{"compound": "HfC", "space_group": "#225", "system": "tungsten diffusion via vacancies, substitutional on the Hf site, paired with V_Hf", "method": "DFT-r2SCAN", "Bader charge of W (at the transition state) [e]": 1.65, "magnetic moment of W (at the transition state) [μB]": 0, "relaxation volume (at the transition state) [Å³]": 5.8, "shortest W-C distance (at the transition state) [Å]": 1.94}
{"compound": "wurtzite AlN", "space_group": "P63mc", "system": "Zr on Al's site next to interstitial N, charge -1, spin 1/2, about C1 symmetry, nucleus: Al with 5 N at 1.89 to 1.97 Å, 1.89 Å from the atom with the most spin", "method": "DD-PBE0 on HSE06 geometries", "remark": "this charge is never the stable one; the isotropic part lacks core polarization", "isotropic ²⁷Al hyperfine coupling a [MHz]": -30.5, "axial ²⁷Al hyperfine coupling b (A∥ = a + 2b) [MHz]": 2.26}
{"compound": "the product complex of the gas-phase protolysis Rh(EtCp)(cod) + HI → Rh(cod)I + EtCpH", "system": "singlet; EtCpH: 1-ethylcyclopentadiene, cod: 1,5-cyclooctadiene", "method": "ωB97X-D3(BJ)", "H-C distance (bond that the reaction forms) [Å]": 1.09, "H-C Mayer bond order (bond that the reaction forms)": 0.94}
{"compound": "interstitial Cl in a non-crystalline In-Ga-Zn mixed oxide (In:Ga:Zn = 2:3:1 by moles of metal)", "system": "charge -1, as a chloride ion, with Cl bonded to In at 2.55 Å, In at 2.76 Å", "method": "DFT-r2SCAN", "remark": "a learned potential made the glass", "highest harmonic wavenumber of the defect's atoms, with the host held [cm-1]": 243, "Bader charge of that Cl [e]": -0.69}
{"compound": "WO3", "space_group": "#14", "system": "iron interstitial, μi = μi(pure element) for every species", "method": "DFT-HSE06", "remark": "a lower state may be missing; a hybrid suits this metal reservoir poorly; not checked against measurements", "formation energy with Fermi level in mid gap [eV]": -3.85, "most stable charge with Fermi level in mid gap [e]": 3, "formation energy with Fermi level at valence band top (charge +4) [eV]": -9.13, "formation energy with Fermi level at valence band top (charge +3) [eV]": -8.60, "formation energy with Fermi level at valence band top (charge +2) [eV]": -6.29, "formation energy with Fermi level at valence band top (charge +1) [eV]": -3.31}
{"compound": "beta-Ga2O3", "space_group": "C2/m", "system": "Be on Ga's site next to a vacancy of O, charge 0, spin 1/2, on the Ga site with 4 O at a mean 1.84 Å and the O site with 3 Ga at a mean 1.91 Å, about Cs symmetry, nucleus: O with 4 Ga at 1.88 to 2.07 Å, 2.06 Å from the atom with the most spin", "method": "DD-PBE0 on HSE06 geometries", "remark": "this charge is never the stable one", "isotropic ¹⁷O hyperfine coupling a [MHz]": -145, "axial ¹⁷O hyperfine coupling b (A∥ = a + 2b) [MHz]": -9.80, "quadrupole coupling eQVzz/h of ¹⁷O [MHz]": -2.53, "net spin on the atom (in its Voronoi cell) [electrons]": 0.078}
{"compound": "gas-phase dissociative electron attachment e⁻ + SeMe(NiPr2) → Se(NiPr2)⁻ + CH3", "method": "PBE0-D3(BJ)//ωB97X-D3(BJ)", "remark": "not checked against measurements", "thermochemical threshold energy at 0 K [eV]": 0.86}
{"compound": "BN", "space_group": "F-43m", "system": "Mg on B's site next to a vacancy of N, charge +1, spin 1/2, about C3v symmetry, nucleus: Mg with 3 N at 1.91 Å, part of the defect, 2.48 Å from the atom with the most spin", "method": "DFT-HSE06", "remark": "the isotropic part lacks core polarization", "principal ²⁵Mg hyperfine value (smallest in size) [MHz]": -43.5, "principal ²⁵Mg hyperfine value (middle in size) [MHz]": -43.5, "principal ²⁵Mg hyperfine value (largest in size) [MHz]": -59.0}